Simulation summary

Within r²SCAN, Mg substituting for La in LaCuO3 (R-3c) (1 in 8) is found to have a D(E) averaged from about 0.4 eV below to about 0.4 eV above EF of 0.239 states/eV per atom.

Within PBEsol+DMFT, a C_{O} center (6-fold site) in SrCu2O3 (Cmmm) (8.33% C) is found to have a largest long-lived d-shell local moment in the paramagnetic state of 0.707 μB and a max. d-shell μ_inst of 0.929 μB.

the ScTi2N2(100) surface (Immm) (9.3 Å film) was studied in vdW-DF2, where its D(E) averaged from about 0.2 eV below to about 0.2 eV above EF equals 0.790 states/eV per atom.

Within mBEEF, a Sc_{Y}^{0} center (site 2 of 3) in Y3Sc2GaN6 (Cm) (36-atom cell, from the pure elements) (remark: doubtful: it includes the strain energy of another functional's geometry) is found to have a defect formation energy of -0.1 eV.

Within HSE06, a P_{S} center (next to 4 Cd) in CdZnS2 (Pmm2) (1 in 12) (remark: doubtful) is found to have a total magnetization of the cell of 0.500 μB and a maximum atom-resolved spin moment of 0.122 μB.

A (0001) film of CaY3 (about 11 Å thick ({0001} on the underlying hexagonal axes)) was studied in HSE06 (remark: doubtful: this k-mesh is coarse for a metal), where its workfunction equals 3.1 eV.

An Ag_{Cd} center (site 2 of 2) in Cd2InAl3O8 (Cm) (1 in 4) was studied in WC (remark: doubtful), where its calculated width of the largest electronic gap close to EF equals 0.800 eV.

Fe6Ga (R-3m) was studied in PBEsol, where its C13 equals 67.67 GPa, its C33 equals 380.3 GPa, its C44 equals 67.93 GPa, its maximum atom-resolved spin moment equals 2.283 μB, its Hill-averaged Poisson ratio equals 0.283 and its polycrystalline P-wave velocity equals 5.654 km s⁻¹.

the Ta3W2Mo(100) surface (P2/m) (5.6 Å film) was studied in optB88-vdW, where its D(E) averaged from about 0.2 eV below to about 0.2 eV above EF equals 0.969 states/eV per atom.

Within MACE-MPA-0 (machine-learned potential), the V5Mo(100) surface (C2/m) (11.0 Å film) is found to have a γ_surf of 2.8 J/m^2.

Hf2ZrNbS8 (Pm) was studied in HISS+SOC, where its calculated band gap Eg equals 0.0 eV.

Within PBEsol, Ge substituting for Si in Sc2SiS (Cmcm) (1 in 8) is found to have a D(E) averaged from about 0.4 eV below to about 0.4 eV above EF of 0.506 states/eV per atom.

Within r²SCAN, the YAu2Al2(100) surface (I4/mmm) (6.1 Å film) is found to have an average nearest-neighbour interatomic distance of 2.634 angstrom, a slab thickness between the outermost nuclei of 4.132 angstrom and a separation of the closest pair of atoms of 2.506 angstrom.

P substituting for C in Ti2VCN2 (I4mm) (1 in 5) was studied in PBEsol, where its substitution energy equals 2.2 eV.

Within LDA, a Va_{Pt}^{0} center (4-fold site) in Ca2Pt3AlGe4 (P-4m2) (30-atom cell, from the pure elements) (remark: doubtful: it includes the strain energy of another functional's geometry) is found to have a defect formation energy of 1.9 eV.

Within HSE12, In4AlAs3Sb2 (Cm) is found to have a calculated band gap Eg of 0.5 eV.

Within HSE06, Al substituting for Si (next to 4 Si) in GeSi2 (Pmna) (1 in 16) (remark: doubtful) is found to have a calculated HOMO-LUMO gap of 0.000 eV.

Within HSE06+D3(BJ), HfTiZr2Se2O10 (Cm) (remark: doubtful: it includes the strain energy of another functional's geometry) is found to have a mixing energy relative to HfZrSeO5 and TiZrSeO5 in the Pm structure of -6.823 meV/atom.

Within r2SCAN+SOC, Fr3Cu3Sb2 (R-3m) is found to have a mean atomic volume of 37 Å3/atom.

Within r²SCAN, a Ge_{Al} center in V2Ir3Al (P4/mmm) (1 in 4) is found to have a cell parameter a of 2.792 angstrom, a c lattice constant of 10.50 angstrom, a mean distance between the dopant and its 12 nearest neighbours of 2.660 angstrom and an atomic volume change ΔΩ/Ω0 of 0.312 %.

Within HSE06, a Ga_{Al} center in SrInAlGe2 (P3m1) (1 in 9) is found to have a D(E) averaged from about 0.4 eV below to about 0.4 eV above EF of 0.090 states/eV per atom.

SrMg3C8 (Cm) was studied in PBEsol, where its heat of formation equals 0.4 eV per atom.

Within r²SCAN, the Nb5Al(010) surface (Cmmm) (13.6 Å film) is found to have a γ_surf of 2.5 J/m^2.

HfCoSi (P4/nmm) was studied in r²SCAN, where its mean atomic volume equals 14 Å3/atom.